First-principles data

With WC, we obtain for germanium-site aluminum (AlGe) (site 2 of 2) in ordered GeZr<sub>0.5</sub>Ti<sub>0.5</sub>O<sub>3</sub> [R3m] (1 of 6 replaced) (remark: doubtful: it includes the strain energy of another functional's geometry) a ΔE<sub>sub</sub> of -0.80 eV.

Calculations on the (0001) surface of VPt3 [P63/mmc] (6.7 Å film) with r²SCAN yield a surface energy γ of 1.79 J/m^2.

With r²SCAN+D3(BJ)+SOC, we obtain for Sr<sub>3</sub>Au<sub>4</sub>Al<sub>2</sub> [C2/m] a D(E) averaged from about 0.4 eV below to about 0.4 eV above E<sub>F</sub> of 0.497 states/eV per atom.

Calculations on EuCoO<sub>3</sub>(001) surface [Pnma] (10.5 Å thick) with r²SCAN (remark: doubtful: the cells may be in different spin or electronic states, so their differences needn't come from the stated change) yield a surface energy γ of 1.27 J/m^2.

With r²SCAN, we obtain for the (11-20) surface of In5N2As2Sb [R3m] (6.0 Å film) a VBM depth below vacuum of 4.81 eV.

With PET-OMat-S (machine-learned potential), we obtain for SrRh<sub>2</sub>SiGe [P4/nmm] (remark: without LO-TO splitting) a highest optical phonon frequency at Γ of 343 cm^-1.

With WC, we obtain for chlorine-site sulfur (SCl) in Rb<sub>4</sub>AuI<sub>2</sub>Cl [P2/m] (1 of 4 replaced) a M<sub>tot</sub> per cell of 1 μ_B and a maximum local spin moment of 0.867 μ_B.

Calculations on a neutral Ca-on-Ag antisite in Ca2Ag [Pnma] (24-atom cell) with r²SCAN yield an average outward displacement of the defect's nearest neighbors of 0.213 angstrom and a maximum host-atom displacement Δr<sub>max</sub> of 0.357 angstrom.

With rVV10, we obtain for Hf2ZrSn2Se10 [P-1] a D(E) averaged from about 0.4 eV below to about 0.4 eV above E<sub>F</sub> of 0.310 states/eV per atom.

Calculations on MgBeHg<sub>6</sub>S<sub>8</sub> [F-43m] with PET-OMAD-S (machine-learned potential) yield a cell volume per atom of 23.2 Å³/atom.

With HSE, we obtain for Co<sub>3</sub>PdNi<sub>2</sub>(11-20) surface [P3m1] (6.3 Å thick) (remark: doubtful: the cells may be in different spin or electronic states, so their differences needn't come from the stated change) a D(E) averaged from about 0.2 eV below to about 0.2 eV above E<sub>F</sub> of 0.217 states/eV per atom and a spin polarization near the Fermi level of 14.39 %.

Calculations on a neutral missing arsenic atom (VAs) (next to 4 In) in ordered In<sub>0.4</sub>Al<sub>0.6</sub>P<sub>0.2</sub>As<sub>0.8</sub> [R3m] (40-atom supercell) with HSE (remark: doubtful) yield a M<sub>tot</sub> per cell of 0.500 μ_B and a maximum local spin moment of 0.059 μ_B.